First-principles data

compound  system  method  remark  bulk energy of the parent phase with respect to monoclinic P21/c bulk [meV per cation]
freestanding (111)-oriented cubic Fm-3m HfO2 thin film with a thickness of 5 cation layers  with 2 × (O replaced by NH) on each face per 44 Å² cell  r2SCAN on r2SCAN+rVV10 geometries  not checked against measurements  233.2
isolated slab with 5 metal-atom layers built from bulk non-polar Pbcn Hf0.5Zr0.5O2 in the (111) orientation  indexed on a 4.9 × 5.7 × 5.2 Å cell, Hf and Zr in alternate planes, with 1 HF taken up on each face per 48 Å² cell  r2SCAN+rVV10  not checked against measurements  131.9